First-principles data

When TaNb₄C₅ in P-6m2 is calculated with GGA-PBE, the density of states within about 0.2 eV of the Fermi energy is 0.810 states/eV per atom.
We ran GGA-PBEsol on Hf₄TiCN₄ in R3m and found that its density of states within about 0.2 eV of the Fermi energy is 0.306 states/eV per atom.
When Li₂CdPb in Fm-3m is calculated with r2SCAN meta-GGA, the density of states within about 0.2 eV of the Fermi energy is 0.322 states/eV per atom and the mean Fermi velocity ⟨v_F⟩ is 10.70 10⁵ m/s.
We ran RPBE on CdHgSTe in P4/mmm (pressurized to 1.5 GPa) and found that its density of states within about 0.2 eV of the Fermi energy is 0.271 states/eV per atom and its mean Fermi velocity ⟨v_F⟩ is 6.508 10⁵ m/s.